Task: estimate the r²SCAN+rVV10 result for aniline adsorbed on bare Ir(111) slab (slab cell with a surface area of 1.02 nm²).
Answer: shortest distance from the molecule's C to the surface's Ir 2.15 Å, shortest distance from the molecule's N to the surface's Ir 2.20 Å, elongation of the molecule's most stretched C-C bond on adsorption 7 % and net Bader charge of the adsorbed molecule -0.09 e